First-principles data

adsorbed BN(C(CH₃)(NCH₃))(CH₃) on the (0001) surface of ruthenium
functional: rev-vdW-DF2
remark: this method missed its lab check
formation energy (against BH3(g), NH3(g), CH4(g) and H2(g)): 0.72 eV

an interstitial O2 molecule in amorphous InGaZnO4 (cooled at 3 K/ps), mean over sites beside voids, Fermi level at the conduction band minimum, against O2 gas
functional: DD-PBE0
remark: a learned potential made the glass; not checked against measurements, and a related check on crystals missed; without dispersion
formation energy (charge 0): 1.12 eV
formation energy (charge -1): 0.06 eV
formation energy (charge -2): -0.77 eV

BF adsorbed on B-precovered Mo(321) with 23.4 B atoms per nm², slab area 1.11 × 10⁻¹⁴ cm² per cell
functional: rev-vdW-DF2
remark: this method missed its lab check on clean surfaces; the layer has a lower arrangement that the search missed
formation energy (against BH3(g), HF(g) and H2(g)): -2.53 eV
change in adsorption energy from the clean surface (positive if weaker): 0.27 eV